Computed values

Formula, Case, Theory, Remark, Solution energy at the easiest hop's saddle against bulk Mg [eV]
added Mg atom in a-Ni60Nb40, "relaxation started from the biggest holes in the network, averaged over sites", PBEsol on r²SCAN geometries, not checked against measurements; a learned potential made the glass; other atoms move most in some hops, 2.78